Computed values

DFT-PBEsol run on Cs3AuI2 in I4/mmm finished: elastic Debye temperature = 88.58 K
DFT-PBEsol run on Ta2AuMg in P4/mmm finished: elastic Debye temperature = 223.3 K